| formula | space group | theory | result |
|---|---|---|---|
| Zn2Sn intermetallic | Fm-3m, #225 | r²SCAN | volume per atom 21.4 Å³ per atom |
| RhIrCu4 intermetallic | P4/mmm, #123 | HISS | mean density of states in a window of roughly ±0.2 eV centred on EF 0.536 states/eV per atom |
| strontium cobalt gold nitride (Sr2CoAuN) | P4/mmm, #123 | PET-OMat-S (machine-learned potential) | C44 22.25 GPa; Poisson's ratio from the Hill-averaged bulk and shear moduli 0.286; speed of sound (longitudinal, polycrystalline) 3.961 km/s; transverse wave speed cT in a polycrystalline solid 2.167 km/s; Debye characteristic temperature from elastic data 260.4 K |
| Co5PtNi2 intermetallic | I4/mmm, #139 | N12 | volume per atom 11.1 Å³ per atom |